{"formula": "Ga2GeO5(010) surface", "sg": "P-1", "xc": "r²SCAN+rVV10", "surface energy [J/m²]": 1.1}
{"formula": "Nb2Se", "sg": "C2/m", "xc": "r²SCAN+rVV10", "width of the spectral range with hyperbolic behavior [eV]": 0.00, "CIELAB chroma": 3, "color coordinate L*": 77, "colour coordinate a*": 0.00, "CIELAB yellow-blue coordinate b*": 3, "smallest eigenvalue of the plasma frequency tensor [eV]": 2.16}
{"formula": "Sc3CuGe3", "sg": "C2/m", "xc": "linear response in r²SCAN", "dimensionless e-ph coupling constant": 0.26}
{"formula": "Zr6FeSn2(11-21) surface", "sg": "P-62m", "xc": "r²SCAN", "surface energy [J/m²]": 1.6}
{"formula": "Nd2O3", "sg": "P-3m1", "xc": "r²SCAN", "κph,a (300 K, r2SCAN BTE) [W/m·K]": 5.47, "lattice thermal conductivity along the b axis at 300 K (BTE, r2SCAN) [W/m·K]": 5.47, "lattice thermal conductivity κL in the c direction at 300 K from the phonon BTE with the r2SCAN functional [W/m·K]": 5.21, "phonon mean free path at which the normalized cumulative κL reaches 0.5 (BTE with r2SCAN, T = 300 K) [nm]": 15.2, "mean κ_lat at 300 K with no phonon–isotope scattering (r2SCAN phonon BTE) [W/m·K]": 5.42, "proportion of the scattering of heat-conducting phonons due to four-phonon processes at 300 K with the r²SCAN meta-GGA [%]": 13.2}
{"formula": "NiSb2O4", "sg": "P4_2/mbc", "xc": "r²SCAN+U+rVV10", "relative weight of four-phonon processes in the scattering of heat-conducting phonons at 300 K (r2SCAN+U Boltzmann transport) [%]": 23.0, "phonon mean free path at 50% cumulative lattice thermal conductivity at 300 K (BTE, r2SCAN+U) [nm]": 10.8}
{"formula": "zavaritskite (BiOF)", "sg": "P4/nmm", "xc": "r²SCAN", "rigidity modulus [GPa]": 33, "Young's modulus (Y) [GPa]": 88}
{"formula": "CeAu4Zn2", "sg": "I4/mmm", "xc": "r²SCAN", "volume per atom [Å³/atom]": 19}
{"formula": "MgHgTe2", "sg": "I-42d", "case": "temperature: 300", "xc": "r²SCAN", "lattice contribution to the thermal conductivity at 300 K, maximized over direction (Boltzmann equation, r2SCAN functional) [W/m·K]": 0.82, "mean κ_lat at 300 K with no phonon–isotope scattering (r2SCAN phonon BTE) [W/m·K]": 0.81, "four-phonon scattering rate of heat-carrying phonons normalized to their total rate at 300 K (Boltzmann equation, r2SCAN functional) [%]": 30.1, "phonon mean free path at which the normalized cumulative κL reaches 0.5 (BTE with r2SCAN, T = 300 K) [nm]": 53.5, "κph,a (300 K, r2SCAN BTE) [W/m·K]": 0.80, "lattice thermal conductivity along the b axis at 300 K (BTE, r2SCAN) [W/m·K]": 0.80}
{"formula": "CaRh2Si2", "sg": "I4/mmm", "xc": "r²SCAN", "phonon-limited electrical resistivity at 300 K in the lowest-resistivity direction [μΩ-cm]": 8.04}
{"formula": "Li6NBr3", "sg": "P2_1/c", "xc": "r²SCAN", "net magnetization [μB per atom]": 0.0}
{"formula": "Mg14ZnVO16", "sg": "P4/mmm", "xc": "r²SCAN+U", "highest magnetic moment on any atom [μ_B]": 2.19, "μ_0M_s [T]": 0.00, "ferromagnetic stabilization energy relative to the lowest competing magnetic order [meV per magnetic atom]": -41}